First-principles data

CH₃NCH₂O/Cu(111) by optB88-vdW//rev-vdW-DF2 (remark: the same calculation in rev-vdW-DF2 missed its lab check) => formation energy with CH₄(g), NH₃(g), H₂O(g) and H₂(g) as reference species 2.63 eV
amorphous In-Ga-Zn-O (In:Ga:Zn = 1:1:2), O atom (bonded to 2 In and 1 Zn; to 2 In and 2 Zn without the defect; 2.80 Å from the defect) at an O vacancy holding two H (charge 0; as two H on metals; the missing O was bonded to 1 In, 1 Ga and 2 Zn; nearest metals In at 1.9 Å, Zn at 2.4 Å, Zn at 2.4 Å, Ga at 2.7 Å and Zn at 3.4 Å) by DFT (r2SCAN) (remark: not checked against measurements; a learned potential made the glass; includes a lasting rearrangement of the glass; with the core hole its sign may differ) => initial-state ΔBE(O 1s) vs. the O mean in the defect-free film -0.27 eV, initial-state O 1s core-level shift (CLS) from the same atom's binding energy in the pristine structure -0.11 eV
oxygen-vacancy–hydrogen complex near the interface of an amorphous SiO₂ film on amorphous InGaZnO₄, 2.2 Å deep in a-InGaZnO₄, measured from interface 2 by HISS (remark: one site in one model; the defect moves or rebonds away from this site; an unsure charge correction; a lower structure may be missing; the passivant doesn't stay bonded at the defect; includes a wider rearrangement of the stack; not checked against measurements) => ΔE_pass relative to H₂ molecules, E_F at mid-gap of a-InGaZnO₄ (negative = exothermic) -2.31 eV
Ni_5 cluster adsorbed on Ti(0001), most stable three-dimensional or standing geometry by DFT (PBEsol) (remark: the program warned about an electronic state; the slab's magnetism may be an artefact) => closest Ni···Ni contact within the cluster 2.28 angstrom, d_min to surface Ti 2.30 angstrom, net Hirshfeld spin moment of the cluster 0.0 μ_B, adhesion energy of the cluster to the support, without cluster relaxation energy (positive = attractive) 14.95 eV
CH₃CH₂NHCH₃ on Ni/Si-terminated NiSi(111) by optB88-vdW//rev-vdW-DF2 (remark: the same calculation in rev-vdW-DF2 missed its lab check on binding energies) => free energy of adsorption with harmonic vibrational contributions at 200 °C and 10 Pa -0.25 eV, free energy of adsorption with harmonic vibrational contributions at 300 °C and 10 Pa 0.01 eV, free energy of adsorption with harmonic vibrational contributions at 400 °C and 10 Pa 0.27 eV
polar orthorhombic HfO₂ in Pca2₁, boron substituting for oxygen, Wyckoff 4a site, coordinated by 3 Hf and 1 O, mean neighbour distance 2.21 Å by DFT (r2SCAN) => no. of unpaired e⁻ (charge +5) 0.0, no. of unpaired e⁻ (charge +3) 0.0, no. of unpaired e⁻ (charge +2) 1, no. of unpaired e⁻ (charge +1) 0.0, no. of unpaired e⁻ (charge 0) 1, no. of unpaired e⁻ (charge -1) 0.0
W in place of one Ir atom 2.2 Å below the stepped Ir(211) surface by BEEF-vdW on rescaled rev-vdW-DF2 geometries (remark: the same calculation in rev-vdW-DF2 missed its lab check on pure metals) => E_f(W_Ir) with respect to solid W and Ir -1.37 eV, E_seg (vs. equivalent site 4.6 Å deep, negative when this site is preferred) -0.33 eV
acid hydrolysis of the B-O bond in B(OH)₂-OSi(OH)₃ (a borosilicate glass cluster model) with H₃O⁺ in aqueous solution, no further explicit waters, etchant at 1 mol/L, associative path by ωB97M-V/SMD//B3LYP-D4 (remark: this method missed its lab check; with so few waters the separated reactants lie too high, so the etchant seems too reactive) => reactant-complex free energy at 25 °C, referenced to the free reactants -8.5 kJ mol⁻¹, relative Gibbs energy of TS1 (B-O formation, 25 °C, separated reactants taken as zero) 67.9 kJ mol⁻¹, Gibbs free energy change for forming the intermediate adduct from the separated reactants at 25 °C 51.8 kJ mol⁻¹, Gibbs energy ΔG of the post-reactive complex relative to the reactants at infinite separation (25 °C) 17.1 kJ mol⁻¹